With r²SCAN on HSE06 geometries, we obtain for a pair made of substitutional N on the O site and H in an interstitial position in o-HfO₂ (Pca2₁, #29) (charge +1, spin 1/2, on the O site with 3 Hf at a mean 2.10 Å, about C1 symmetry, nucleus: Hf with 6 O at 2.05 to 2.20 Å, 1 N at 2.13 Å and 1 H at 2.56 Å, 2.13 Å from the atom with the most spin) (remark: this charge is never the stable one; the electron may be partly the host's own; the isotropic part lacks core polarization) an A_iso(¹⁷⁷Hf) of -17.6 MHz and a ¹⁷⁷Hf anisotropic hyperfine parameter b (A∥ = a + 2b) of 1.48 MHz.

Calculations on Zr on Al's site next to a vacancy of Al in wurtzite AlN (P63mc) (charge -2, atom: N with 3 Al at 1.78 to 1.80 Å, 2.1 Å from the defect) with PBEsol ΔSCF on r²SCAN geometries (remark: such values missed their lab check) yield an E_B(N 1s) − E_B(N 1s, perfect crystal) of -2.55 eV.

With DFT (r2SCAN), we obtain for an isolated [2-1-10] nanowire with a diameter of 0.76 nm, made of Pd₂Al₃ (P-3m1, #164) (wire stoichiometry Al₇Pd₅, 12 atoms in the 1D unit cell) (remark: this method missed its lab check on elements' work functions; partly reconstructed from the ideal cut) a work function of 4.29 eV.

Calculations on an O vacancy with added 2 F near the interface of SiO2 on Si0.75Ge0.25(001) strained to Si (distance from interface 1 into the amorphous SiO₂: 5.6 Å) with HISS (remark: one site in one model; shallow levels aren't counted; its depth differs with its charge) yield an equilibrium defect charge state across the full band gap of Si₀.₇₅Ge₀.₂₅ of 0.00 e.